rhombohedral In2O6Zn3 (R3m) by DFT-PBEsol (remark: without LO-TO splitting) => maximum zone-center phonon frequency (no LO-TO splitting) 700 cm^-1